Calculated properties

When CaBe3 (No. 194) is calculated with DFT (r2SCAN) (remark: doubtful: the cell and its end members may not have kept one structure), the energy of mixing from Be and Ca in the P63/mmc structure is 220.8 meV/atom.